Simulation summary

a near-interface V_O–N defect in the o-Hf$_{0.5}$Zr$_{0.5}$O$_{2}$(100)/a-Al$_{2}$O$_{3}$ stack (0.0 Å from interface 1 on the amorphous Al$_{2}$O$_{3}$ side) was studied in HISS (remark: one site in one model; shallow levels aren't counted; includes a wider rearrangement of the stack; a more oxidized form may be more stable; its depth differs with its charge), where its most stable charge state for E$_{F}$ at the valence band maximum of orthorhombic Hf$_{0.5}$Zr$_{0.5}$O$_{2}$ equals 5 e and its stable charge state with the Fermi level at the CBM of orthorhombic Hf$_{0.5}$Zr$_{0.5}$O$_{2}$ equals -1 e. Within TASK, an O vacancy with added 2 H near the interface of orthorhombic Hf0.5Zr0.5O2(100) on amorphous SiO2 (0.6 Å into the amorphous SiO2 from interface 1) (remark: one site in one model; shallow levels aren't counted; the passivant doesn't stay bonded at the defect; includes a wider rearrangement of the stack) is found to have a most stable charge state for E$_{F}$ at the valence band maximum of orthorhombic Hf$_{0.5}$Zr$_{0.5}$O$_{2}$ of 4 e and a stable charge state with the Fermi level at the CBM of orthorhombic Hf$_{0.5}$Zr$_{0.5}$O$_{2}$ of 0.00 e.